Computed values

| crystal | space group | theory | remark | result |
|---|---|---|---|---|
| ScSb₂O₄Cl | P4/mmm | DFT (r2SCAN) | - | density 5.487 g/cm³; mean distance to the nearest neighbour 2.288 Å; lattice constant a 3.681 Å; lattice constant c 8.664 Å; mean distance from the Sc site to its 8 nearest neighbours 2.250 Å |
| Y₃Pt₂AuIn₃ | P-62m | DFT-PBEsol | - | density 10.35 g/cm³; mean distance to the nearest neighbour 2.874 Å; lattice constant a 7.716 Å; lattice constant c 3.730 Å; mean distance from the Y site to its 11 nearest neighbours 3.152 Å |
| Ta₅WSi₈ | Amm2 | DFT (r2SCAN) | - | density 10.46 g/cm³; mean distance to the nearest neighbour 2.674 Å; lattice constant a 4.654 Å; lattice constant b 4.653 Å; lattice constant c 19.25 Å; mean distance from the W site to its 14 nearest neighbours 2.897 Å |
| ZnHg2S2Se | Cmc21 | hybrid DFT (HSE06) | - | density 6.769 g/cm³; mean distance to the nearest neighbour 2.441 Å; lattice constant a 12.32 Å; lattice constant b 7.168 Å; lattice constant c 6.777 Å; mean distance from the Zn site to its 4 nearest neighbours 2.413 Å |
| AsSnPS6 | R3 | DFT (r2SCAN) | - | density 3.717 g/cm³; mean distance to the nearest neighbour 2.308 Å; lattice constant a 6.220 Å; lattice constant c 16.68 Å; mean distance from the As site to its 6 nearest neighbours 2.590 Å |
| BaAg4Se3 | Cmcm | DFT (r2SCAN) | - | density 6.910 g/cm³; mean distance to the nearest neighbour 2.720 Å; lattice constant a 4.486 Å; lattice constant b 15.26 Å; lattice constant c 11.32 Å; mean distance from the Ag site to its first shell of neighbours 2.919 Å |
| NiCo2CuSn4 | C2/m | DFT (r2SCAN) | - | density 8.633 g/cm³; mean distance to the nearest neighbour 2.553 Å; lattice constant a 12.24 Å; lattice constant b 3.950 Å; lattice constant c 6.825 Å; β of the conventional cell 123.5 ° |
| Ag₈Co | I4/mmm | DFT-PBEsol | not the ground state | density 10.58 g/cm³; mean distance to the nearest neighbour 2.779 Å; lattice constant a 8.484 Å; lattice constant c 4.020 Å; mean distance from the Co site to its 12 nearest neighbours 2.799 Å |